DFT results

Within HSE06 (relaxed in HSE06), F on O's site in amorphous InGaZnO4 of low density (5.53 g/cm³) (at an O site originally bonded to Ga at 1.85 Å, Zn at 1.87 Å, Zn at 1.97 Å) (remark: a learned potential made the glass; not checked against measurements; one site in one model; the glass itself moved as HSE06 relaxed it) is found to have an energy of the oxygen vacancy filling reaction with half a molecule of F2 (defect charge 0 unfilled and +1 filled, Fermi level at the conduction band minimum, negative if favoured) of -4.74 eV and an energy of the oxygen vacancy filling reaction with half a molecule of F2 (defect charge +2 unfilled and +1 filled, Fermi level at the conduction band minimum, negative if favoured) of -4.33 eV.